* MoTa3 (P4/nmm): PBEsol+DMFT largest local d moment surviving at long times in the paramagnet 0.127 μB, largest unscreened (instantaneous) d-shell local moment 1.715 μB
* YScNb2O8 (I-4): HLE16 computed VBM–CBM gap 3.4 eV
* Sb6S2Se2Te5 (P-1), Sb_{Se}⁰ defect, 30-atom cell, from the pure elements: BEEF-vdW (remark: doubtful: it includes the strain energy of another functional's geometry) formation enthalpy 1.1 eV
* Ga2In2STe5 (Cm), V_{Ga}⁰ defect (site 2 of 2), 30-atom cell, from the pure elements: HSE06 (remark: doubtful: it includes the strain energy of another functional's geometry) formation enthalpy 2.1 eV
* iron trialuminide (P4_2/mnm), Ru_{Fe} defect, 1 in 8: LDA (remark: doubtful: it includes the strain energy of another functional's geometry) ΔE_sub -0.2 eV
* Rh2CuAl (Fm-3m), (110) surface, 10.4 Å film: PBEsol (remark: doubtful) DOS within ~0.2 eV of E_F 0.957 states/eV per atom
* MgLaCuGa2 (I-4m2), Pb substituting for Mg, 1 in 5: HSE12s DOS within ~0.4 eV of E_F 0.343 states/eV per atom
* CuAsF5 (C2/c), 2D sheet, 2 layers: r2SCAN+D4 (remark: not the ground state) CBM depth below vacuum 6.9 eV
* La4Te3S5 (P2): r²SCAN V/N 27 Å³ per atom
* VTiNb2O8(100) slab (Imm2), 10.0 Å film: HSE06 (remark: doubtful: it includes the strain energy of another functional's geometry) surface energy 0.5 J/m²
* Al4In4As3Sb5 (Fmm2), As_{Al}⁰ defect (next to 2 As and 2 Sb), 32-atom cell, from the pure elements: r²SCAN formation enthalpy 1.9 eV
* HgLiFrS2 (I-4m2): PBEsol K_0 29 GPa
* AuCo2Zr2(100) slab (P4/mbm), 3.4 Å film: PBEsol+SOC workfunction 3.9 eV
* Mo2Ti, (110) surface slab, about 11 Å thick: HSE12s+SOC computed VBM–CBM gap 0.0 eV
* NiCu2Al2, (0001) film, about 10 Å thick (on the ordered crystal's own axes), with Mn for the outermost Al: PBEsol DOS within ~0.2 eV of E_F 0.937 states/eV per atom, spin polarization P close to the Fermi level -22.44 %, max. atomic spin moment m_s 3.522 μB
* TaYGe (I4/mmm), V_{Ta}⁰ defect, 30-atom cell: WC DOS within ~0.4 eV of E_F 0.891 states/eV per atom